DFT results

| Formula | Case | Theory | Remark | Segregation energy relative to the most stable bulk Ir site (negative = bound) [eV] |
|---|---|---|---|---|
| fcc-Ir bicrystal with interstitial C at the asymmetric Σ27 (1 -4 1)/(-11 -4 5) interface, 35.4° misorientation | site ranked 1 of 148 by stability with a machine-learned interatomic potential (1 = most stable), 1.06 solute atoms/nm² | PBEsol | not checked against measurements | -2.32 |